Computed values

According to DFT-r2SCAN, the (100) surface of orthorhombic DyNiSn (space group Pnma) (spin-restricted) has a surface energy of 1.4 J m⁻². According to DFT-PBEsol, the (101̄7) surface of rhombohedral Sc₂MgO (space group R3̄m) has a surface energy of 1.2 J m⁻². According to DFT-r2SCAN, the (211) surface of Nb5Ge3 (space group I4/mcm) has a surface energy of 2.1 J m⁻². According to DFT-r2SCAN, the (331) surface of cubic CsNbN₂ (space group Fd3̄m) (remark: may be polar) has a surface energy of 1.3 J m⁻². At the DFT-r2SCAN level, the (111) surface of cubic LaPd₃O₄ (space group Pm3̄n) shows a surface energy of 1.3 J m⁻². According to DFT-r2SCAN, the (103) surface of V5SiB2 (space group I4/mcm) has a surface energy of 3.4 J m⁻². At the DFT-r2SCAN level, the (011̄5) surface of takedaite (Ca₃(BO₃)₂) shows a surface energy of 0.9 J m⁻². According to r2SCAN+U, the (31-1) surface of AlWO4 (space group C2/m) has a surface energy of 1.5 J m⁻². According to r2SCAN+rVV10, the (10-17) surface of VBr3 (space group R-3) has a surface energy of 0.2 J m⁻². According to r2SCAN+rVV10, the (201̄) surface of monoclinic CrTa₂S₆ (space group C2/m) has a surface energy of 0.2 J m⁻². At the DFT-r2SCAN level, the (001) surface of orthorhombic HfTi₄N₆ (space group Cmcm) shows a surface energy of 1.8 J m⁻². At the RPBE level, the (201̄) surface of monoclinic Cd₂InBi₅ (space group Cm) shows a surface energy of 0.1 J m⁻².